First-principles data

Crystal, Symmetry, Case, Method, Average electron effective mass [m₀]
rhombohedral cadmium metastannate, R32, -3% biaxial strain in the (11-20) plane, DFT (PBE), 0.16
orthorhombic BeBrCl, Pbam, -2% uniaxial strain along [001], r²SCAN+rVV10, 0.55
monoclinic Li6Hf2O7, C2/c, -, DFT (PBE), 0.84
Zn2SiO4, Fd-3m, -, DFT (PBEsol), 0.30